| Compound | Case | Method | Remark | Result |
|---|---|---|---|---|
| clean (0001)-oriented α-Al2O3 surface | surface Al atom (bonded to 3 O, and to F of the adsorbate; 0.2 Å above the adsorbate-free surface's top heavy atom) beside intact adsorbed CF3COOH, at a coverage of 0.73/nm² | HSE06 ΔSCF on r²SCAN+rVV10 geometries | its lab check passed, but had no case like this; its calibration, in a metal, may not carry over; at best metastable, as a reacted form is lower; a bond of the surface opens | core-level Al 2p3/2 binding energy (from the vacuum level of the adsorbate-free surface, calibrated to one measured line) 78.93 eV |
| pristine NiAl(110) | surface Al atom (bonded to 6 Ni and 4 Al, and to Cl of the adsorbate; 0.1 Å below the adsorbate-free surface's top heavy atom; one of 3 alike) beside reacted WCl6 (split into Cl4W (on Al and Ni) and 2 × Cl (on Al and Ni)), at a coverage of 1.08/nm² | r²SCAN ΔSCF on r²SCAN+rVV10 geometries | its lab check passed, but had no case like this; its calibration, in a metal, may not carry over; other products may be lower | core-level Al 2p3/2 binding energy (from the Fermi level, calibrated to one measured line) 72.88 eV |
| pristine RuAl(110) | surface Al atom (bonded to 6 Ru and 2 Al, and to F of the adsorbate; 0.1 Å above the adsorbate-free surface's top heavy atom; one of 2 alike) beside reacted XeF2 (split into Xe (on Ru), F (on Al) and F (on Al and Ru)), at a coverage of 1.00/nm² | RPBE ΔSCF on r²SCAN+rVV10 geometries | its lab check passed, but had no case like this; its calibration, in a metal, may not carry over; other products may be lower | core-level Al 2p3/2 binding energy (from the Fermi level, calibrated to one measured line) 72.34 eV |